{"formula": "MoO6W", "sg": "Amm2", "xc": "GGA-PBEsol", "lattice parameter a [angstrom]": 7.422, "b-axis lattice constant [angstrom]": 5.481, "unit-cell parameter c [angstrom]": 5.504, "crystal density [g/cc]": 5.574}
{"formula": "HfPtS4", "sg": "P2/m", "case": "-3.6% biaxial strain in the (100) plane", "xc": "rev-vdW-DF2", "lattice parameter a [angstrom]": 5.921, "b-axis lattice constant [angstrom]": 3.473, "unit-cell parameter c [angstrom]": 5.682, "crystal density [g/cc]": 7.137, "average nearest-neighbor distance ⟨d_NN⟩ [angstrom]": 2.439, "minimum first-shell coordination distance d_min of Hf [angstrom]": 2.515}
{"formula": "Br3Zr", "sg": "P63/mcm", "case": "+1.6% biaxial strain in the (11-20) plane", "xc": "r2SCAN+D3(BJ)", "lattice parameter a [angstrom]": 6.839, "unit-cell parameter c [angstrom]": 6.303, "crystal density [g/cc]": 4.354, "average nearest-neighbor distance ⟨d_NN⟩ [angstrom]": 2.700, "minimum first-shell coordination distance d_min of Zr [angstrom]": 2.699, "longest Zr–X distance (X = first-shell neighbor) [angstrom]": 2.702, "experiment": "unstrained Br3Zr (hexagonal, P63/mcm): a = 6.75, c = 6.31 Å (X-ray powder diffraction), density = 4.52 g/cm³"}
{"formula": "AlN2Sc", "sg": "P4/mmm", "case": "at 6 GPa", "xc": "GGA-PBE", "lattice parameter a [angstrom]": 3.036, "unit-cell parameter c [angstrom]": 4.312, "crystal density [g/cc]": 4.176, "average nearest-neighbor distance ⟨d_NN⟩ [angstrom]": 2.147, "minimum first-shell coordination distance d_min of Sc [angstrom]": 2.147, "longest Sc–X distance (X = first-shell neighbor) [angstrom]": 2.156}
{"formula": "Sr2TiNbO6", "sg": "P4/mmm", "case": "+2.4% biaxial strain in the (110) plane", "xc": "GGA-PBEsol", "lattice parameter a [angstrom]": 5.628, "unit-cell parameter c [angstrom]": 4.066, "crystal density [g/cc]": 5.316, "average nearest-neighbor distance ⟨d_NN⟩ [angstrom]": 2.153, "minimum first-shell coordination distance d_min of Ti [angstrom]": 1.942, "longest Ti–X distance (X = first-shell neighbor) [angstrom]": 2.033}
{"formula": "Al2AsIn2P3", "sg": "R3m", "case": "-2.4% biaxial strain in the (0001) plane", "xc": "GGA-PBE", "lattice parameter a [angstrom]": 3.993, "unit-cell parameter c [angstrom]": 40.60, "crystal density [g/cc]": 4.011, "average nearest-neighbor distance ⟨d_NN⟩ [angstrom]": 2.420, "minimum first-shell coordination distance d_min of As [angstrom]": 2.456, "longest As–X distance (X = first-shell neighbor) [angstrom]": 2.655}
{"formula": "Cd2MnO4", "sg": "I41/acd", "xc": "PBE+U", "lattice parameter a [angstrom]": 5.217, "unit-cell parameter c [angstrom]": 24.41}
{"formula": "NbP2Ta", "sg": "Imm2", "case": "+2% biaxial strain in the (100) plane", "xc": "GGA-PBEsol", "lattice parameter a [angstrom]": 3.251, "b-axis lattice constant [angstrom]": 3.387, "unit-cell parameter c [angstrom]": 11.52, "crystal density [g/cc]": 8.790, "average nearest-neighbor distance ⟨d_NN⟩ [angstrom]": 2.533, "minimum first-shell coordination distance d_min of P [angstrom]": 2.528}
{"formula": "β-Sn", "xc": "GGA-PBEsol", "lattice parameter a [angstrom]": 5.810, "unit-cell parameter c [angstrom]": 3.172, "crystal density [g/cc]": 7.363, "average nearest-neighbor distance ⟨d_NN⟩ [angstrom]": 3.011, "minimum first-shell coordination distance d_min of Sn [angstrom]": 3.011, "longest Sn–X distance (X = first-shell neighbor) [angstrom]": 3.172, "experiment": "a = 5.83 Å (β), density = 7.31 g/cm³ (white, tetragonal, 298 K)"}
{"formula": "Br4HgZn", "case": "nanosheet", "xc": "GGA-PBEsol", "lattice parameter a [angstrom]": 3.858, "b-axis lattice constant [angstrom]": 6.769, "average nearest-neighbor distance ⟨d_NN⟩ [angstrom]": 2.645, "distance between the outermost atomic planes [angstrom]": 3.100}
{"formula": "CrF3", "sg": "R-3c", "xc": "GGA-PBE", "lattice parameter a [angstrom]": 5.045, "unit-cell parameter c [angstrom]": 13.36, "crystal density [g/cc]": 3.689, "average nearest-neighbor distance ⟨d_NN⟩ [angstrom]": 1.931, "experiment": "a = 4.98, c = 13.22 Å (trigonal), density = 3.78 g/cm³ (specific gravity, anhydrous)"}
{"formula": "HfO4Ti", "sg": "Pmn21", "case": "+0.75% biaxial strain in the (001) plane", "xc": "GGA-PBEsol", "lattice parameter a [angstrom]": 3.911, "b-axis lattice constant [angstrom]": 6.255, "unit-cell parameter c [angstrom]": 9.113, "crystal density [g/cc]": 4.325, "average nearest-neighbor distance ⟨d_NN⟩ [angstrom]": 1.884, "minimum first-shell coordination distance d_min of Ti [angstrom]": 1.791, "experiment": "unstrained HfO4Ti (Pbcn): density = 7.21 g/cm³"}